DFT results

low-density a-InGaZnO₄ (ρ = 4.75 g/cm³), O atom (bonded to 1 In, 1 Ga and 1 Zn at 1.83 to 2.15 Å), defect-free, melt-quenched sample 3
functional: r2SCAN
remark: such values missed their lab check; a learned potential made the glass
¹⁷O quadrupole coupling C_Q (eQV_zz/h): 4.10 MHz
asymmetry parameter η of the electric field gradient tensor: 0.36